DFT results

reconstructed NH2-bearing α-cristobalite SiO2(101) with F in place of 2.5 NH2 per nm², 1.63 nm² surface cell by r2SCAN+rVV10 (remark: the surface is metastable, as it has a lower form) => initial-state mean Bader charge of the surface silicon atoms that go on to bond 1 added F 3.33 e, average Bader charge on surface Si atoms with 1 added F, after surface modification 3.37 e, initial mean bond distance to back-bonded O neighbors, intact bonds, for surface Si that takes up 1 added F 1.622 angstrom, mean bond distance from surface Si carrying 1 added F to its back-bonded O neighbors, intact bonds, after modification 1.608 angstrom
Ge(111), with one H on each top Ge atom, after adsorbing 3.2 H per nm², 1.25 nm² cell by r2SCAN+rVV10 (remark: a rebuilt layer, which a real surface needn't reach) => initial-state mean Bader charge of the surface germanium atoms that go on to bond 1 added H 0.00 e, average Bader charge on surface Ge atoms with 1 added H, after surface modification 0.29 e, average backbond length to Ge before the modification for surface Ge bound to 1 of the added H (intact backbonds only) 2.438 angstrom, mean bond distance from surface Ge carrying 1 added H to its back-bonded Ge neighbors, intact bonds, after modification 2.421 angstrom
HF-covered tetragonal SrTiO3(001), SrO-terminated, at 14.9 HF per nm², starting from the bare surface, 1.21 nm² surface cell by r2SCAN+rVV10 (remark: a rebuilt layer, which a real surface needn't reach) => mean Bader charge on the unmodified surface, lifted Sr bonded to 6 added F 1.61 e, ⟨q_Bader⟩ after modification, lifted surface Sr bonded to 6 added F 1.72 e, average length of the intact Sr–O back bonds before surface modification (lifted surface Sr bonded to 6 added F) 2.733 angstrom, mean bond length after surface treatment for the retained back bonds to oxygen of a lifted surface strontium atom binding 6 added F 2.873 angstrom
initially bare GaAs(110), after adsorbing 22.2 F per nm², 1.35 nm² cell by r2SCAN+rVV10 (remark: a rebuilt layer, which a real surface needn't reach) => mean Bader charge on the unmodified surface, lifted Ga bonded to 5 added F 0.73 e, ⟨q_Bader⟩ after modification, lifted surface Ga bonded to 5 added F 2.06 e, average length of the intact Ga–As back bonds before surface modification (lifted surface Ga bonded to 5 added F) 2.453 angstrom, mean bond length after surface treatment for the retained back bonds to arsenic of a lifted surface gallium atom binding 5 added F 2.476 angstrom
initially bare Rh(111), after adsorbing 24.1 F per nm², 0.75 nm² cell by r2SCAN+rVV10 (remark: a rebuilt layer, which a real surface needn't reach; r2SCAN+rVV10's magnetism here may be an artefact) => initial-state mean Bader charge of the surface rhodium atoms that go on to bond 1 added F -0.03 e, average Bader charge on surface Rh atoms with 1 added F, after surface modification 0.32 e, average backbond length to Rh before the modification for surface Rh bound to 1 of the added F (intact backbonds only) 2.669 angstrom, mean bond distance from surface Rh carrying 1 added F to its back-bonded Rh neighbors, intact bonds, after modification 2.657 angstrom
rearranged bare C54-TiSi2(001) carrying 7.7 adsorbed I per nm², 1.57 nm² surface cell by r2SCAN+rVV10 (remark: a rebuilt layer, which a real surface needn't reach) => initial-state mean Bader charge of the surface silicon atoms that go on to bond 1 added I -0.52 e, average Bader charge on surface Si atoms with 1 added I, after surface modification -0.24 e, mean length of the intact back bonds to Si, Ti before the modification (surface Si bonded to 1 I of the added atoms) 2.569 Å, mean length of the intact back bonds to Si, Ti after the modification (surface Si bonded to 1 I of the added atoms) 2.613 Å